| compound | symmetry | measured | method | MLIP-relaxed volume (no DFT relaxation) [Å³ per atom] | E_f (MLIP energy and geometry, not DFT-relaxed) [eV/atom] | energy relative to competing phases from a machine-learning potential, on a geometry optimized with the potential but not with DFT [meV atom⁻¹] |
|---|---|---|---|---|---|---|
| tetragonal TaW₂Cr₄B₄ | I4/mmm | - | a learned potential, on a structure that the potential relaxed and DFT didn't | 10.51 | -0.281 | 140 |
| orthorhombic Ba₂LaSc₂AlO₈ | Pmc2₁ | - | a learned potential, on a structure that the potential relaxed and DFT didn't | 14.09 | -3.627 | 20 |
| hexagonal RbBC₇ | P-6m2 | - | a learned potential, on a structure that the potential relaxed and DFT didn't | 13.61 | -0.038 | 80 |
| rhombohedral SiB₂CS₂ | R3m | - | a learned potential, on a structure that the potential relaxed and DFT didn't | 12.62 | -0.436 | 39 |
| orthorhombic Cs₂TiO₃ | Cmce | - | a learned potential, on a structure that the potential relaxed and DFT didn't | 22.01 | -2.618 | -28 |
| tetragonal Li₄RhBeH₄ | P4mm | - | a learned potential, on a structure that the potential relaxed and DFT didn't | 8.35 | -0.459 | 46 |
| tetragonal La₄Ga₂P | I-42d | - | a learned potential, on a structure that the potential relaxed and DFT didn't | 28.03 | -0.812 | 71 |
| tetragonal Ta₂OsP | P4₂/n | - | a learned potential, on a structure that the potential relaxed and DFT didn't | 15.15 | -0.560 | 132 |
| orthorhombic HfOH₂ | Pmmn | - | a learned potential, on a structure that the potential relaxed and DFT didn't | 7.78 | -1.661 | 6 |
| trigonal FeInWO₆ | P321 | - | a learned potential, on a structure that the potential relaxed and DFT didn't | 11.26 | -1.947 | 59 |
| monoclinic ZrB₃ | C2/m | - | a learned potential, on a structure that the potential relaxed and DFT didn't | 9.33 | -0.693 | 116 |
| V2MnC | P63/mmc | - | a learned potential, on a structure that the potential relaxed and DFT didn't | 11.81 | -0.262 | 151 |
| Hf6O6H5 | P-4m2 | - | a learned potential, on a structure that the potential relaxed and DFT didn't | 10.34 | -2.229 | 80 |
| orthorhombic Ca₂BO₃F | Pnma | - | a learned potential, on a structure that the potential relaxed and DFT didn't | 12.75 | -3.473 | -2 |
| rhombohedral BeB₂O₄ | R-3 | - | a learned potential, on a structure that the potential relaxed and DFT didn't | 7.02 | -2.868 | -43 |
| hexagonal CaCo₂Ge | P6₃/mmc | - | a learned potential, on a structure that the potential relaxed and DFT didn't | 18.35 | -0.221 | 142 |
| orthorhombic YMnF₇ | Pmmn | - | a learned potential, on a structure that the potential relaxed and DFT didn't | 11.74 | -3.210 | 114 |
| cubic Zr₃MnRuAlO | F-43m | - | a learned potential, on a structure that the potential relaxed and DFT didn't | 15.37 | -1.194 | 13 |
| Mg3N2 | R-3c | Mg3N2 (Ia-3): formation enthalpy = -463.2 kJ/mol (298 K) | a learned potential, on a structure that the potential relaxed and DFT didn't | 11.91 | -0.845 | 57 |
| Sm4Tc7Si6 | Im-3m | - | a learned potential, on a structure that the potential relaxed and DFT didn't | 17.00 | -0.383 | 223 |
| tetragonal Hf₂W₃Tc₂Zn | P4/mmm | - | a learned potential, on a structure that the potential relaxed and DFT didn't | 16.43 | -0.182 | 75 |
| tetragonal Ca₄ScAsS₄ | I4/m | - | a learned potential, on a structure that the potential relaxed and DFT didn't | 22.26 | -2.194 | 89 |
| trigonal Mg₃W₇N₁₂ | P-31m | - | a learned potential, on a structure that the potential relaxed and DFT didn't | 10.07 | -0.698 | -1 |
| cubic Na₄₈MoO₂₇ | F-43m | - | a learned potential, on a structure that the potential relaxed and DFT didn't | 14.59 | -1.418 | 82 |
| LaYC2 | Pmn21 | - | a learned potential, on a structure that the potential relaxed and DFT didn't | 20.47 | -0.293 | 71 |
| triclinic TiCoNi₂Sb₄ | P1 | - | a learned potential, on a structure that the potential relaxed and DFT didn't | 18.58 | -0.125 | 312 |
| tetragonal MnZr₂NbN₃ | P4/nmm | - | a learned potential, on a structure that the potential relaxed and DFT didn't | 11.69 | -1.376 | 80 |
| orthorhombic LaAg₃Sb₂ | Cmcm | - | a learned potential, on a structure that the potential relaxed and DFT didn't | 22.87 | -0.419 | 150 |
| orthorhombic ScVSi₄ | F222 | - | a learned potential, on a structure that the potential relaxed and DFT didn't | 14.32 | -0.322 | 167 |
| monoclinic MgSn₂₄S₅₃ | Cm | - | a learned potential, on a structure that the potential relaxed and DFT didn't | 23.47 | -0.485 | 41 |
| tetragonal Na₄HgZnO₄ | P4/mmm | - | a learned potential, on a structure that the potential relaxed and DFT didn't | 14.76 | -1.377 | 59 |
| orthorhombic ReNi | Pmma | - | a learned potential, on a structure that the potential relaxed and DFT didn't | 12.54 | 0.011 | 66 |